Compound & Symmetry & Case & Method & Result \\
\hline
sapphire (Al$_{2}$O$_{3}$) & - & Zr$_\text{Al}$–Ca$_\text{Al}$, charge -1, spin 1/2, about C3 symmetry, nucleus: O with 4 Al at 1.83 to 1.99 Å, 4.36 Å from the atom with the most spin, mean of 3 alike & PBEsol on HSE06 geometries & ¹⁷O Fermi contact term -0.81 MHz; anisotropic ¹⁷O hyperfine coupling constant b (A∥ = a + 2b) -0.23 MHz; ¹⁷O NQCC 2.00 MHz; spin-up minus spin-down electron count in the atom's Voronoi cell 0.001 electrons \\
monoclinic HfO2 & P21/c & La on Hf's site next to Zr on Hf's site, charge 0, spin 1/2, about C1 symmetry, nucleus: O with 1 O at 2.09 Å and 4 Hf at 2.19 to 2.46 Å, 2.09 Å from the atom with the most spin & HSE06 & ¹⁷O Fermi contact term -75.9 MHz; anisotropic ¹⁷O hyperfine coupling constant b (A∥ = a + 2b) -73.3 MHz; ¹⁷O NQCC -7.10 MHz; η$_{EFG}$ 0.06; spin-up minus spin-down electron count in the atom's Voronoi cell 0.450 electrons; l = 0 projected spin population in the atom's PAW sphere 0.012 electrons \\
monoclinic ZrO2 & P21/c & Hf on Zr's site next to Ti on Zr's site, charge -2, spin 1, about C1 symmetry, nucleus: O with 3 Zr at 2.11 to 2.20 Å and 1 Ti at 2.26 Å, 2.26 Å from the atom with the most spin & DD-PBE0 on HSE06 geometries & ¹⁷O Fermi contact term 1.96 MHz; anisotropic ¹⁷O hyperfine coupling constant b (A∥ = a + 2b) -0.92 MHz; ¹⁷O NQCC -0.58 MHz; spin-up minus spin-down electron count in the atom's Voronoi cell 0.038 electrons \\